1. Zn2STe (P3m1): PET-OMat-S+D3(BJ) (machine-learned potential) isotropic average of the lattice thermal conductivity tensor at 300 K 7.247 W m⁻¹ K⁻¹, basal-plane (⊥ c) lattice thermal conductivity at T = 300 K 7.784 W m⁻¹ K⁻¹, κL,c(300 K) 6.173 W m⁻¹ K⁻¹, average κL at 300 K (isotopically pure) 7.474 W m⁻¹ K⁻¹